Calculated properties

formula; space group; functional; result
YHf3N5; Cm; r²SCAN; E_form -1.88 eV/atom
SnPtIrSiSb; P1; r²SCAN+rVV10; total magnetic moment per atom 0.00 μB per atom